Simulation summary

reaction SiH4* + Cl* → SiH3* + HCl* on Si-terminated PtSi(011) (axes b < a < c) precovered with 6.3 Cl per nm², supercell area of 1.58 nm² by harmonic transition-state theory on RPBE//rev-vdW-DF2 (remark: the layer rearranges into a higher form than its reference, and a lower one may exist; only an estimate, as no saddle converged) => log10 of the forward rate constant in site⁻¹ s⁻¹ at 200 °C and unit coverages -2.8, log10 of the forward rate constant in site⁻¹ s⁻¹ at 300 °C and unit coverages -0.5, log10 of the forward rate constant in site⁻¹ s⁻¹ at 400 °C and unit coverages 1.1
hydroxylated monoclinic HfO2(-111), with 2.3 terminal OH and 2.3 bridging OH per nm², band of the antisymmetric C-H stretch of CH2 bonded to two C (one mode per cell) at the reacting site after the step O-H* + Ru(EtCp)(dmpd) → O-Ru(EtCp)* + Hdmpd (dmpd = 2,4-dimethylpentadienyl), 1.3 nm² cell by DFT (PBEsol) (remark: not checked against measurements; the product may have lower forms) => absolute IR intensity A per cell (E-field perpendicular to the surface) 0.2 km/mol